DFT results

Calculations on a substrate-free Hf0.5Zr0.5O2 film 3 cation layers thick, cut parallel to the (-111) plane of the monoclinic P21/c crystal (ordering: alternating Hf/Zr planes, surface substitution: O → 2 F, substitutions per face per cell: 4, cell area: 44 Å²) with PBEsol on r2SCAN+rVV10 geometries (remark: not checked against measurements) yield a surface energy per unit area (mean of both faces, relative to the crystal and free HF and H2O at 0 K) of -1.0 J m⁻², an energy with respect to the bulk monoclinic (P21/c) phase and isolated HF and H2O molecules at 0 K of -446.7 meV per cation, a ΔE_rxn per O exchanged for 2 F (clean-slab reference, HF consumed, H2O formed, negative if favored) of -1.445 eV and a magnitude of the vacuum-level step across the film of 0.02 eV.
With r2SCAN on r2SCAN+rVV10 geometries, we obtain for a substrate-free ZrO2 film 8 cation layers thick, cut parallel to the (-101) plane of the monoclinic P21/c crystal (with 5 adsorbed H2O per face in a 35 Å² surface unit cell) (remark: the same calculation in r2SCAN+rVV10 missed its lab check) a surface energy per unit area (mean of both faces, relative to the crystal and free H2O at 0 K) of -0.8 J m⁻² and an E_ads per H2O on the clean slab (negative if exothermic) of -1.017 eV.
Calculations on an unsupported (112) nanosheet comprising 8 cationic layers of t-HfO2 (P42/nmc) (surface cell repeated 2 by 1, nothing adsorbed, indexed using cell edges of 3.6, 3.6 and 5.2 Å) with PBEsol on r2SCAN+rVV10 geometries (remark: not checked against measurements; it may have no barrier to the lower form; only metastable) yield a surface energy per unit area (mean of both faces) of 1.7 J m⁻², a total energy relative to the bulk m-phase (P21/c) of 613.0 meV per cation and a magnitude of the vacuum-level step across the film of 0.00 eV.